First-principles data

With r²SCAN with semicore states, we obtain for an O atom (bonded to 2 In and 1 Zn at 1.90 to 2.07 Å) in low-density amorphous InGaZnO4 (5.53 g/cm³) (defect-free, quenched sample 8) (remark: such values missed their lab check; a learned potential made the glass) a ¹⁷O QCC (C_Q) of 5.22 MHz.